Computed values

Q: What does r2SCAN+rVV10 give for layered hexagonal (held flat) Al0.67Sc0.33N with Y on 16.7% of the cation sites (clamped to the wurtzite phase's (0001) plane at -1% biaxial strain, one quasi-random Al24Sc16Y8N48 cell)?
A: The effective coordination number of nitrogen is 3.4 and the mean bond distance of N to its bonded neighbours is 1.961 angstrom.

Task: estimate the r2SCAN+rVV10 result for Zn+Ge co-substituted rocksalt AlN (cation-site fractions: 16.7% Zn, 16.7% Ge) (fully relaxed, single Al₃₂Zn₈Ge₈N₄₈ SQS).
Answer: effective coordination number of nitrogen 5.8 and mean bond distance of N to its bonded neighbours 2.044 angstrom